First-principles data

At the HSE12s level, a (11-20)-oriented Al6Cu3Mn surface (space group P3m1) (d_slab = 6.1 Å) shows an electron work function of 4.43 eV.
At the r2SCAN meta-GGA level, a (10-10)-oriented ZnPt4Hf2Mg surface (space group R-3m) (d_slab = 5.2 Å) (remark: doubtful) shows a density of states N(E) averaged over approximately E_F ± 0.2 eV of 0.423 states/eV per atom.
At the PBEsol+D3 level, a (100)-oriented Hg3Cd2Te5 surface (space group Imm2) (d_slab = 9.2 Å) shows an electron affinity (EA) of 3.95 eV.
At the PET-OMAD-S+D3(BJ) (machine-learned potential) level, an atomically thin sheet of ZrSe2Cl2 (space group C2/m) (1-layer-thick film) shows a ΔE_f of -1.28 eV atom⁻¹.
According to DFT-LDA, a (11-20)-oriented Zn2AgBa surface (space group R3m) (d_slab = 4.5 Å) (remark: doubtful: it includes the strain energy of another functional's geometry) has a surface energy per unit area of 0.81 J m-2.
According to DFT (PBEsol), a (010)-oriented NiFe5 surface (space group C2/m) (d_slab = 10.9 Å) (remark: not the ground state) has a surface energy per unit area of 3.14 J m-2.
According to DD-r2SCANH, HfZr2TiS8 (space group P-3m1) has a calculated maximum gap around the Fermi energy of 1.214 eV and a calculated energy gap between occupied and unoccupied states of 1.214 eV.
At the vdW-DF2 level, a N-for-C substitution (NC) in AlTi2C MAX phase (1 of 8 replaced) (remark: doubtful: it includes the strain energy of another functional's geometry) shows a substitutional energy of -2.03 eV.
According to rev-vdW-DF2, a neutral Al vacancy in L12 ScAl3 (space group Pm-3m) (32-atom cell) has a density of states N(E) averaged over approximately E_F ± 0.4 eV of 0.354 states/eV per atom.
According to r2SCAN meta-GGA, BiCaTeSeBr (space group C2/m) has a volumetric mass density of 5.210 g cm⁻³, a mean nearest-neighbour distance of 2.847 Å, an a of 14.18 Å, a cell parameter along the b axis of 4.255 Å, a length of lattice vector c of 11.36 Å and a cell angle beta (conventional cell) of 94.98 °.
According to HSE06 hybrid DFT, a Ba-for-Rb substitution (BaRb) in CuRbO2 (space group C2/c) (1 of 8 replaced) has a calculated maximum gap around the Fermi energy of 1.655 eV, a calculated energy gap between occupied and unoccupied states of 0.430 eV, a total spin moment per cell of 1 μB and a largest atomic spin magnetic moment of 0.430 μB.
According to mTASK, Ga2Pt4Ca3 (space group C2/m) (remark: doubtful) has a density of states N(E) averaged over approximately E_F ± 0.2 eV of 0.383 states/eV per atom.
According to DFT (PBEsol), Y3Sc3P2As3Sb (space group Cm) has a speed of sound (longitudinal, polycrystalline) of 5.509 km s⁻¹, a polycrystalline shear wave velocity of 3.197 km s⁻¹ and a Debye temperature from elastic constants of 376.9 K.
According to r2SCAN meta-GGA, a (110) thin film of InFeZr2 (about 9 Å thick, orientation given in the ordered crystal's axes, with aluminum in place of the outermost indium) has an electron work function of 4.04 eV.
At the r2SCAN meta-GGA level, a neutral O-site vacancy (VO) (site 5 of 10) in WHfO5 (space group Pm) (28 atoms per supercell) shows a maximum change in position of a host atom of 1.073 Å.
At the PET-OMat-S (machine-learned potential) level, a Mn-for-Nb substitution (MnNb) in beta-W-type InNb3 (1 of 24 replaced) shows a substitutional energy of 0.36 eV.
At the vdW-DF level, SnPbBiLaO6 (space group R3) (remark: doubtful: the cell and its end members may not have kept one structure) shows a mixing energy relative to La2PbSnO6 and Bi2PbSnO6 in the R3 structure of 7.705 meV/atom.
According to BEEF-vdW, the (001) surface of Ni2GaP (space group P21/c) (7.8 Å film) has a density of states N(E) averaged over approximately E_F ± 0.2 eV of 0.556 states/eV per atom.
According to HISS+SOC, a (110)-oriented ZnAuLaCa surface (space group F-43m) (d_slab = 10.3 Å) has a density of states N(E) averaged over approximately E_F ± 0.2 eV of 0.645 states/eV per atom.
At the HSE06 hybrid DFT level, a (100)-oriented AlCu2BS4 surface (space group I-4) (d_slab = 10.1 Å) shows an electron affinity (EA) of 4.48 eV.
At the r2SCAN+SOC level, the (010) surface of Ta3W2Mo3 (space group Immm) (4.5 Å film) (remark: doubtful: it includes the strain energy of another functional's geometry) shows a surface energy per unit area of 3.11 J m-2.
According to PBEsol+DMFT, an O-for-N substitution (ON) in InFe7N2 (space group Fm-3m) (1 of 8 replaced) has a largest local d moment surviving at long times in the paramagnet of 2.787 μB and a largest unscreened (instantaneous) d-shell local moment of 2.930 μB.
At the HSE06 hybrid DFT level, a N-for-S substitution (NS) in PbFCl-type lanthanum fluorosulfide (1 of 8 replaced) shows an a of 3.977 Å, a length of lattice vector c of 7.100 Å, a ⟨d⟩ from the doped site to its 13 NNs of 3.151 Å and a relative change in volume per atom of -1.452 %.
According to HSE06 hybrid DFT, a Hf-for-Y substitution (HfY) (8-fold site) in Y5Ge3 (space group P6_3/mcm) (1 of 20 replaced) has a density of states N(E) averaged over approximately E_F ± 0.4 eV of 0.442 states/eV per atom.